Simulation summary

Q: What does B2GP-PLYP-D3(BJ)//ωB97X-D3(BJ) give for the gas-phase dissociative electron attachment e⁻ + InMe2(OH2) → InMe2⁻ + H2O (remark: not checked against measurements)?
A: The 0 K thermochemical limit for the reaction is -0.96 eV.

Q: What does r²SCAN+rVV10 give for an isolated slab with 8 metal-atom layers built from bulk ferroelectric Pca21 HfO2 in the (011) orientation (bulk polarization along c, pristine surfaces, named by the polarization of the unrelaxed slab) (remark: not checked against measurements)?
A: The bulk energy of the parent phase with respect to monoclinic P21/c bulk is 44.8 meV per cation.

Q: What does r²SCAN give for a Zn atom (bonded to 5 O; 3.24 Å from the defect) at interstitial H (charge -1; as a hydroxyl; nearest metals Ga at 2.4 Å, Ga at 2.5 Å, Ga at 2.7 Å, In at 2.8 Å and Ga at 2.9 Å) in InGaZnO4 in the amorphous phase (remark: not checked against measurements; a learned potential made the glass; it may ionize in a larger cell; metals trap two of the electrons, and in HSE06 such forms are almost never as stable as charge +1; without the cell's charged background, about 0.2 eV higher per unit of positive charge; with the core hole its sign may differ)?
A: The Zn 1s XPS binding energy shift (initial-state approximation) referenced to the mean of all Zn sites in the defect-free film is 0.12 eV and the initial-state Zn 1s core-level shift (CLS) from the same atom's binding energy in the pristine structure is 0.05 eV.

Task: estimate the PBEsol result for anatase TiO2:Er (2 Er replacing Ti, 1 O vacancy, 12-formula-unit cell) (relaxed to zero stress, lowest-energy configuration sampled, SG P1, axes as in ideal anatase, a ≤ b) (remark: the same calculation in r2SCAN+rVV10 missed its lab check; the cell is polar, so this may be a frozen ferroelectric's response).
Answer: soft-mode wavenumber along a 98 1/cm, soft TO mode frequency for E ∥ b 130 1/cm, wavenumber of the soft transverse optical phonon polarised along c 361 1/cm, fractional soft-mode contribution to ε_ion along a 0.14, proportion of the ionic dielectric response along b arising from the soft phonon 0.12 and relative weight of the soft mode in the phonon part of the permittivity (E ∥ c) 0.10

Q: What does rev-vdW-DF2 give for the reaction CHNH* → HCN* + H* on Si-terminated HfSi(210) (axes b < c < a) (remark: this method missed its lab check)?
A: The forward barrier Ea,fwd, referenced to the adsorbed reactant is 1.33 eV.

Task: estimate the r²SCAN+rVV10 result for GeH4 adsorbate on non-crystalline SiO2 with an areal density of 4.1 OH groups per nm² (molecularly adsorbed at 0.69 per nm²) (remark: one small patch, and a learned potential made the glass; the surface is metastable, as it has a lower form).
Answer: E_def(surface) 0.00 eV, deformation energy of the adsorbate 0.00 eV, interaction energy between the distorted adsorbate and distorted surface -0.33 eV, ΔEc,nl on adsorption (nonlocal dispersion term) -0.19 eV, zero-point vibrational energy difference upon adsorption 0.04 eV and highest harmonic ν̃ of the adsorbate 2180 1/cm

Q: What does r²SCAN+rVV10 give for EtSH adsorbed on Ge(100)-(2×1), with one OH and one H on each dimer, and every OH on the same side of the row (molecularly adsorbed at 0.78 per nm²)?
A: The minimum H-bond length, adsorbate S-H···O (H···acceptor distance) is 2.04 Å.

Task: estimate the RPBE ΔSCF on r²SCAN+rVV10 geometries result for an F atom (bonded to Mo; F-Mo 1.84 Å; one of 2 alike) of intact adsorbed MoF6 on Mo(110)-(2×1) with 0.5 ML of O in threefold hollow sites (0.89 nm⁻² coverage) (remark: not checked against measurements; partly dissociated, with a bond stretched by over 18%; at best metastable, as a reacted form is lower; a bond of the surface opens).
Answer: ΔBE(F 1s) vs. F bonded to Mo in MoF6(g) (adsorbate-free surface work function Φ added) -4.20 eV

Q: What does HISS give for F-doped amorphous In-Zn-O (one F_O, In:Zn = 1:2) (O site, first-shell Zn at 1.88, 1.92, 1.94 and 2.12 Å in the undefected cell) (remark: a learned potential made the glass; not checked against measurements; one site in one model)?
A: The trap depth Ec − Et (+/-) is -1.04 eV.

Q: What does transition-state theory on r²SCAN+rVV10 give for the reaction HfI4 → HfI3* + I* at a full inhibitor layer of pyridine (bound by pyridine → pyridine*; 2.5 per nm²) on clean ruthenium (0001) surface (surface cell area 1.57 nm², p = 10 Pa) (remark: not checked against measurements; from a constrained structure, not a true saddle; the inhibitors move aside, over an unknown barrier; with estimated vibrations)?
A: The decadic logarithm of the reverse reaction rate constant, k in s⁻¹, at 250 °C is 12.1 and the log10 of the site-normalised forward rate (s⁻¹) at 250 °C, reverse step neglected is 3.9.

Task: estimate the r²SCAN+rVV10//rev-vdW-DF2 result for CH2CH* → CH2* + CH* on Pt(111) (remark: not checked against measurements).
Answer: reaction energy for separately adsorbed reactants and products -0.17 eV

Q: What does rev-vdW-DF2 give for Cu_2 cluster on Si(111):H with each top-layer Si atom bonded to one H (before reaction with the surface) (remark: the same calculation in r2SCAN+rVV10 missed its lab check; rests on an intact structure that is metastable against reacting with the surface)?
A: The energy of the heaped or upright form less the flat-lying form is 0.25 eV.

Task: estimate the CCSD(T)//ωB97X-D3(BJ) result for the unimolecular decomposition of RhO(OH)(g) to Rh(OH)(g) and O(g) (remark: not checked against measurements; some of this molecule's thresholds have a large triples correction).
Answer: bond dissociation energy (BDE) at 0 K 4.34 eV

Task: estimate the PBEsol on r²SCAN+rVV10 geometries result for CaTiO3 perovskite with 2 N on O sites and 1 oxygen vacancy per 8 f.u. (lowest-energy configuration found, zero stress, space group P1, pseudocubic axes with a ≤ b ≤ c) (remark: not checked against measurements).
Answer: ⟨Z*aa⟩ of O -3.19 e, mean Born charge of oxygen in the b direction -3.06 e, Born effective charge along c averaged over all O ions -2.90 e, ⟨Z*aa⟩ of N -1.95 e, mean Born charge of nitrogen in the b direction -3.77 e and Born effective charge along c averaged over all N ions -3.74 e

Task: estimate the PBEsol ΔSCF on HSE06 geometries result for an O atom (bonded to 1 Si at 1.66 Å and 2 Hf at 2.06 to 2.32 Å; 2.9 Å from the defect's centre; 0.2 Å into the amorphous SiO2 from the interface) at interstitial O (charge -2; 0.6 Å into the amorphous SiO2 from the interface) in a stack of orthorhombic HfO2(100) on amorphous SiO2 (remark: atoms' shifts narrowly missed their lab check; one small model of the interface; includes this model's interface dipole).
Answer: core-level O 1s binding-energy shift (relative to the mean line inside the orthorhombic HfO2 without the defect) 0.65 eV, initial-state part of the O 1s shift (relative to the mean line inside the orthorhombic HfO2 without the defect) 0.05 eV and final-state (screening) component of the O 1s binding-energy shift with respect to the mean peak position inside the orthorhombic HfO2 without the defect 0.60 eV

Task: estimate the HSE06 result for substitutional N at the O site in a-InGaZnO with In:Ga:Zn = 1:1:2 (O site originally coordinated by two Zn (1.92, 1.95 Å) and one In (2.11 Å), Fermi level at the CBM, referenced to ½N2 and ½O2) (remark: a learned potential made the glass; not checked against measurements, and a related check on crystals missed; one site in one model).
Answer: E_form, charge state -1 3.92 eV

Q: What does r²SCAN+rVV10 give for free-standing 2H-MoSe2 monolayer with P at the Se site?
A: The favoured charge state q for EF in the middle of the gap is -1 e.

Q: What does PBEsol on r²SCAN geometries give for Sb substituting for Nb at the unstable stacking fault for 1/2[1-11] slip on (110) in Nb [Im-3m] (remark: not checked against measurements)?
A: The E_seg at the site nearest the fault plane, negative for binding is -0.071 eV.

Task: estimate the HSE06 on r²SCAN+rVV10 geometries result for gadolinium-doped Ga0.75Sc0.25N, hexagonal BN-like polymorph with planarity enforced, 16.7% cation-site doping (unstressed, disorder represented by a single Ga28Sc12Gd8N48 quasirandom cell) (remark: not checked against measurements; 4f levels left out).
Answer: valence band offset relative to the wurtzite phase (anion-aligned) 0.85 eV and CBM relative to wurtzite CBM (aligned at the anions) -0.14 eV

Task: estimate the ωB97M-V//ωB97X-D3(BJ) result for the gas-phase reaction GeH4 + HCl → GeH3Cl + H2 (remark: this method missed its lab check on activation energies).
Answer: enthalpy of activation at 298 K (singlet pathway, from separated reactants) 169.0 kJ/mol

Task: estimate the rev-vdW-DF2 result for the dissociation of adsorbed Hf(NH2)I4 into adsorbed Hf(NH)I4 and H on the Hf/N-terminated HfN(100) surface (remark: the program warned about an electronic state).
Answer: TS N···H distance (bond cleavage) 1.43 Å, ν‡ (magnitude of the imaginary frequency, fixed slab) 1391 1/cm, net QTAIM charge on the adsorbate in the transition state -1.02 e and ΔZPE‡ (forward) -0.15 eV

Q: What does HSE06 on r²SCAN geometries give for the coherent twin boundary with (111) as the twin plane in BN [F-43m] (rotation twin, hole density of 10×10²⁰ /cm³ in the valence band) (remark: not checked against measurements; the cell has little or no gap)?
A: The fault energy per unit area is 93.6 mJ/m².

Task: estimate the r²SCAN result for an O atom (bonded to 1 In, 1 Ga and 1 Zn; 3.30 Å from the defect) at interstitial H (charge -1; as a hydroxyl; nearest metals Ga at 2.4 Å, In at 2.7 Å, In at 2.9 Å, Zn at 2.9 Å and In at 3.1 Å) in amorphous In-Ga-Zn-O (In:Ga:Zn = 2:1:1) (remark: such values missed their lab check; a learned potential made the glass; the structure isn't a minimum in HSE06; it may ionize in a larger cell; metals trap two of the electrons, and in HSE06 such forms are almost never as stable as charge +1; includes a lasting rearrangement of the glass).
Answer: oxygen-17 quadrupolar coupling C_Q 3.03 MHz and electric-field-gradient (EFG) asymmetry η 0.82

Q: What does ωB97X-D3(BJ) give for gaseous OsH4 (name: osmium tetrahydride)?
A: The Os–H distance (center to ligand) is 1.587 Å, the smallest hydrogen–osmium–hydrogen angle is 109 degrees and the widest H–Os–H angle is 110 degrees.